DFT results

Within r2SCAN meta-GGA, triclinic Ta4Bi11AgO28 (P1) is found to have a mean atomic volume of 14.9 Å³ per atom. Within HSE06 hybrid DFT, Sn7Ge3O20 (Cmmm) is found to have a magnetic moment per atom of 0.00 μB/atom. Within r2SCAN+rVV10, the (001) monoclinic WVBiO7 surface (P21) is found to have a semilocal ionization energy of 8.94 eV and a semilocal EA of 7.21 eV. orthorhombic SiAsSe (Pnna) was studied in r2SCAN+rVV10, where its mean atomic volume equals 24.6 Å³ per atom. Within r2SCAN meta-GGA, Pd6Cu3Al (P21/m) is found to have a formation enthalpy of -0.32 eV/atom. tetragonal W8CdCu8Ba15O48 (P-4m2) was studied in r2SCAN+U, where its magnetic moment per atom equals 0.00 μB/atom. BaO2 (Pnma) was studied in r2SCAN+rVV10, where its mass per unit volume equals 5.74 g/cm3 and its atomisation energy per atom equals 4.79 eV/atom. Measurements on BaO2 (tetragonal, I4/mmm) find a density of 5.43 g/cm³. Mg2RhCu3 (P63/mmc) was studied in r2SCAN meta-GGA, where its mean atomic volume equals 14.4 Å³ per atom.